Q: What does MACE-MPA-0 (machine-learned potential) give for trigonal CoCu₂ (space group P-3m1)?
A: The elastic constant C44 is 54.86 GPa, the Poisson's ratio (Hill average) is 0.307, the longitudinal speed of sound in a polycrystal is 5.167 km/s, the transverse speed of sound in a polycrystal is 2.726 km/s and the elastic Debye temperature is 401.4 K.

Q: What does rev-vdW-DF2 give for orthorhombic InOBr (space group Pmmn)?
A: The computed smallest direct gap is 1.919 eV.